{"compound": "cyclo-C(CH2CH3)(O)CHCHCHCHCH_ads at the Ru(0001) surface", "method": "rev-vdW-DF2", "remark": "this method missed its lab check", "formation energy E_f with respect to gaseous CH4, H2O and H2 [eV]": 5.63}
{"compound": "amorphous In-Ga-Zn oxide (In:Ga:Zn = 1:2:1)", "system": "Ga atom (bonded to 4 O; 3.76 Å from the defect) at interstitial H (charge -1; as a hydroxyl; nearest metals In at 2.5 Å, In at 2.6 Å, In at 2.6 Å, Ga at 2.9 Å and In at 3.0 Å)", "method": "LAK on r2SCAN geometries", "remark": "such values missed their lab check; a learned potential made the glass; it may ionize in a larger cell; metals trap two of the electrons, and in HSE06 such forms are almost never as stable as charge +1; includes a lasting rearrangement of the glass", "⁷¹Ga NMR quadrupolar coupling parameter C_Q [MHz]": -12.1}
{"compound": "gas-phase dissociative ionization e⁻ + Bi(OMe) → Bi⁺ + OCH3 + 2 e⁻", "method": "PBE0-D3(BJ)//ωB97X-D3(BJ)", "remark": "not checked against measurements; an atom's spin-orbit lowering may be too small", "thermodynamic threshold energy at 0 K [eV]": 9.45}
{"compound": "free-standing Hf0.5Zr0.5O2 slab (parent phase: monoclinic P21/c, orientation: (111), cation layers: 5)", "system": "Hf and Zr occupying alternate planes, -1.5% equibiaxial strain, adsorbate-free", "method": "r2SCAN+rVV10", "remark": "not checked against measurements", "average bond length of 2-fold coordinated O at the surface with the lower vacuum level [Å]": 1.99, "mean net Bader charge of O with 2 nearest-neighbor cations at the face with the lower E_vac [e]": -1.26, "average bond length of 3-fold coordinated O at the surface with the lower vacuum level [Å]": 2.13, "mean net Bader charge of O with 3 nearest-neighbor cations at the face with the lower E_vac [e]": -1.33, "average bond length of 4-fold coordinated O at the surface with the lower vacuum level [Å]": 2.19, "mean net Bader charge of O with 4 nearest-neighbor cations at the face with the lower E_vac [e]": -1.35}
{"compound": "SiClOC(CH3)(CHC(CH3)(O)) adsorbed on Co/Si-terminated CoSi2(110)", "method": "rev-vdW-DF2", "remark": "this method missed its lab check", "formation energy with respect to gaseous CH4, H2O, SiH4, HCl and H2 [eV]": 2.00}
{"compound": "monoclinic HfO2", "space_group": "P21/c, No. 14", "system": "Co substituting for Hf, charge +2, spin 3/2, about C1 symmetry, nucleus: Hf with 7 O at 2.02 to 2.30 Å, 3.85 Å from the atom with the most spin", "method": "DD-PBE0 on HSE06 geometries", "remark": "hardly checked against measurements for such a metal; a lower, rearranged state exists; the ground state is unsure; the isotropic part lacks core polarization", "A_iso(¹⁷⁷Hf) [MHz]": -8.90, "b(¹⁷⁷Hf) in A∥ = a + 2b [MHz]": -0.34}
{"compound": "HNMe2 adsorbed on Si(110), with one H on each top Si atom", "system": "coverage 0.80 per nm², intact", "method": "RPBE-D3//r2SCAN+rVV10", "remark": "not checked against measurements", "electronic adsorption energy ΔE_ads, exothermic negative [eV]": -0.30}
{"compound": "adatom of aluminum on the P21/m AuAl(10-1) surface with a top layer of both aluminum and gold", "system": "ideally cleaved surface, lowest-energy termination, cell angle β = 92°", "method": "PBEsol", "remark": "not checked against measurements; may depend on the cell's size; this ideal face wouldn't be stable in equilibrium", "ΔEf^eff vs. stoichiometric bulk at 300 °C [eV]": -0.20}